DFT-r2SCAN run on V6AlSb (space group Pm-3, #200) finished: formation energy = -0.21 eV atom⁻¹
DFT-HSE06 run on Ba2SrCaS4 (space group Cmmm, #65) finished: formation energy = -2.23 eV atom⁻¹